DFT results

- CaNbO<sub>3</sub> (space group P-1, No. 2): DFT-r2SCAN m* of holes at 10° from the a-axis 1.5 m_0, effective mass of holes in a direction inclined at 10° to [01−1] 2.3 m_0, effective mass of holes in a direction inclined at 4° to [1−1−1] 26 m_0
- K2CdI2Br2 (space group Ama2): r2SCAN+rVV10 hole eff. mass (c direction) 3.4 m_0, a-axis hole mass m<sub>h</sub>,a 7.8 m_0, hole eff. mass (b direction) 10 m_0
- FeVO<sub>4</sub> (space group I-4, No. 82): r2SCAN+U in-plane (ab) hole effective mass 6.4 m_0, hole eff. mass (c direction) 15 m_0
- K<sub>3</sub>Ca<sub>2</sub>NbO<sub>6</sub> (space group C2/m, No. 12): DFT-r2SCAN m* of holes at 6° from the a-axis 3.3 m_0, hole eff. mass (b direction) 4.3 m_0, m<sub>h</sub>* (6° from c*) 10 m_0
- W<sub>4</sub>O<sub>4</sub>(PO<sub>4</sub>)<sub>5</sub> (space group Cc, No. 9): r2SCAN+U a-axis hole mass m<sub>h</sub>,a 16 m_0
- Bi<sub>2</sub>Cu<sub>2</sub>HfO<sub>4</sub>S<sub>2</sub> (space group I4/mmm, No. 139): DFT-r2SCAN in-plane (ab) hole effective mass 0.85 m_0, hole eff. mass (c direction) 1.8 m_0
- CaBi<sub>2</sub>S<sub>4</sub> (space group Pnma, No. 62): r2SCAN+rVV10 hole eff. mass (c direction) 0.40 m_0, a-axis hole mass m<sub>h</sub>,a 1.9 m_0, hole eff. mass (b direction) 3.1 m_0
- K<sub>4</sub>SiO<sub>4</sub> (space group P2<sub>1</sub>/c, No. 14): DFT-r2SCAN hole eff. mass (b direction) 8.0 m_0
- RbRuS2 (space group C2/c): r2SCAN+rVV10 hole effective mass at 11° from the a* axis 0.92 m_0, effective hole mass along a direction tilted 11° from the c axis 2.0 m_0, hole eff. mass (b direction) 2.5 m_0
- RbInGa<sub>2</sub>Cl<sub>8</sub> (space group P-3, No. 147): r2SCAN+rVV10 in-plane (ab) hole effective mass 14 m_0, hole eff. mass (c direction) 1.4 m_0
- NaHg<sub>2</sub>O<sub>2</sub>Cl (space group P6<sub>2</sub>22, No. 180): DFT-r2SCAN in-plane (ab) hole effective mass 3.0 m_0, hole eff. mass (c direction) 4.2 m_0
- C<sub>19</sub>H<sub>15</sub>NOS<sub>2</sub> (space group P2<sub>1</sub>, No. 4): r2SCAN+rVV10 effective hole mass along a direction tilted 2° from the c axis 7.6 m_0, hole eff. mass (b direction) 11 m_0
- CaGeTe<sub>2</sub> (space group P4/mmm, No. 123): r2SCAN+rVV10 in-plane (ab) hole effective mass 0.090 m_0, hole eff. mass (c direction) 0.27 m_0
- CaAgAs (space group Pnma, No. 62): DFT-r2SCAN hole eff. mass (b direction) 0.068 m_0, hole eff. mass (c direction) 0.35 m_0, a-axis hole mass m<sub>h</sub>,a 0.93 m_0
- fibrous red P: r2SCAN+rVV10 hole effective mass at 31° from the a* axis 0.55 m_0, hole mass m<sub>h</sub> at 38° off the b-axis 1.1 m_0, m* of holes at 44° from the a-axis 3.5 m_0
- monoclinic RbLi7Si2O8 (space group C2/m): DFT-r2SCAN effective hole mass along a direction tilted 2° from the c axis 6.2 m_0, hole eff. mass (b direction) 10 m_0, hole effective mass at 2° from the a* axis 12 m_0
- TbTm<sub>3</sub>(PO<sub>4</sub>)<sub>4</sub> (space group Cm, No. 8): DFT-r2SCAN hole eff. mass (b direction) 2.3 m_0, [10−1] hole mass 2.4 m_0, [101] hole mass 8.2 m_0
- K4Ac3BiO8 (space group R-3m): DFT-r2SCAN in-plane (ab) hole effective mass 1.6 m_0, hole eff. mass (c direction) 23 m_0
- CaAl2Te4 (space group I422): r2SCAN+rVV10 in-plane (ab) hole effective mass 0.50 m_0, hole eff. mass (c direction) 0.70 m_0
- RbBaAsS<sub>4</sub> (space group P2<sub>1</sub>/m, No. 11): r2SCAN+rVV10 hole eff. mass (b direction) 0.38 m_0, m* of holes at 3° from the a-axis 5.3 m_0, m<sub>h</sub>* (3° from c*) 27 m_0
- LaMnInSe<sub>3</sub> (space group Pnma, No. 62): r2SCAN+rVV10 hole eff. mass (b direction) 0.96 m_0, hole eff. mass (c direction) 1.4 m_0, a-axis hole mass m<sub>h</sub>,a 1.6 m_0
- RbRh(SO<sub>4</sub>)<sub>2</sub> (space group C2/m, No. 12): DFT-r2SCAN hole eff. mass (b direction) 1.3 m_0, effective hole mass along a direction tilted 2° from the c axis 13 m_0
- Cs<sub>2</sub>PBr<sub>5</sub> (space group I4mm, No. 107): r2SCAN+rVV10 in-plane (ab) hole effective mass 1.3 m_0
- LiSr<sub>2</sub>CuAs<sub>2</sub> (space group P-6m2, No. 187): DFT-r2SCAN in-plane (ab) hole effective mass 0.21 m_0, hole eff. mass (c direction) 1.3 m_0
- TlYIn<sub>2</sub>Br<sub>6</sub> (space group R3, No. 146): r2SCAN+rVV10 in-plane (ab) hole effective mass 3.8 m_0, hole eff. mass (c direction) 2.6 m_0
- hexagonal C9H14AgN5S3 (space group P63/m, no. 176): r2SCAN+rVV10 in-plane (ab) hole effective mass 8.6 m_0, hole eff. mass (c direction) 3.9 m_0
- Na<sub>2</sub>S<sub>2</sub>O<sub>6</sub>·2H<sub>2</sub>O (space group Pnma, No. 62): DFT-r2SCAN a-axis hole mass m<sub>h</sub>,a 19 m_0, hole eff. mass (b direction) 21 m_0, hole eff. mass (c direction) 23 m_0
- Tl<sub>2</sub>SeBr<sub>2</sub>Cl<sub>4</sub> (space group I4/mmm, No. 139): r2SCAN+rVV10 in-plane (ab) hole effective mass 2.4 m_0, hole eff. mass (c direction) 1.8 m_0
- CoMnAlO<sub>4</sub> (space group P4<sub>1</sub>22, No. 91): r2SCAN+U in-plane (ab) hole effective mass 5.9 m_0, hole eff. mass (c direction) 13 m_0
- VF4 (space group Cmmm): r2SCAN+U+rVV10 hole eff. mass (c direction) 2.7 m_0, a-axis hole mass m<sub>h</sub>,a 35 m_0
- Fr<sub>3</sub>RbF<sub>4</sub> (space group Cmmm, No. 65): DFT-r2SCAN a-axis hole mass m<sub>h</sub>,a 1.4 m_0, hole eff. mass (c direction) 1.4 m_0, hole eff. mass (b direction) 10 m_0
- Sr<sub>3</sub>V<sub>2</sub>O<sub>6</sub> (space group P-1, No. 2): r2SCAN+U effective hole mass along a direction tilted 9° from the c axis 3.9 m_0, effective mass of holes in a direction inclined at 14° to [110] 5.3 m_0